## Ir<sub>3</sub>Ru [P6<sub>3</sub>/mmc], substitutional Co impurity at the Ir site (CoIr), 1 in 18
LDA results
DOS near E<sub>F</sub> (about ±0.4 eV): 1.116 states/eV per atom
spin polarisation of the electronic states near the Fermi level: 0.70 %
net magnetic moment of the simulation cell (spin only): 1.379 μ_B
maximum local spin moment: 1.000 μ_B

## AlAu<sub>3</sub>Ca<sub>2</sub>Zn<sub>4</sub> [P-4m2], neutral Al-on-Au antisite defect (AlAu) (5-fold site), 30-atom cell
r²SCAN+SOC results
DOS near E<sub>F</sub> (about ±0.4 eV): 0.405 states/eV per atom

## Sr2Ag3AlSn4 [P-4m2], neutral Sn vacancy (site 3 of 3), 30-atom cell
HSE06 results
DOS near E<sub>F</sub> (about ±0.4 eV): 0.224 states/eV per atom

## PdNiCuIn2 [P3m1], Ag substituting for Pd (next to 4 Cu, 4 In and 3 Ni), 16.7% Ag
PBEsol results
DOS near E<sub>F</sub> (about ±0.4 eV): 0.479 states/eV per atom